optB86b-vdW on r2SCAN geometries run on MoN [Pnma], Pt-on-Mo substitution, chemical-potential range limited by precipitation of the pure elements or by vacancies forming spontaneously, without other compounds as competing phases (remark: not checked against measurements; the perfect host can distort, which makes this less sure) finished: solution energy (Mo-rich, Pt from bulk Pt) = 3.90 eV, solution energy (N-rich, Pt from bulk Pt) = 2.83 eV
PBEsol on r2SCAN geometries run on added Ga atom in a-Ta2O5, charge +1, Fermi level at the gap centre, ⟨lowest-energy site⟩ averaged over the simulation cells (remark: not checked against measurements; a learned potential made the glass) finished: solution energy (against bulk Ga) = -0.50 eV, solution energy (against a free Ga atom) = -3.56 eV
RPBE on r2SCAN geometries run on Ti2AlN [P63/mmc], interstitial Na atom (remark: not checked against measurements) finished: solution energy (against bulk Na) = 4.83 eV
HSE06 on r2SCAN geometries run on added Y atom in a-HfO2, charge +3, Fermi level at the gap centre, ⟨lowest-energy site⟩ averaged over the simulation cells (remark: not checked against measurements; a learned potential made the glass; the glass settled further in some cells) finished: solution energy (against a free Y atom) = -9.32 eV